First-principles data

Ti2CoCu (space group P4/mmm)
functional: PET-OMat-S (machine-learned potential)
formation energy from the elements: -0.21 eV per atom

wurtzite CdTe
functional: PBE+D3(BJ)
formation energy from the elements: -0.34 eV per atom
experimental value: CdTe (F-43m): formation enthalpy -92.47 kJ/mol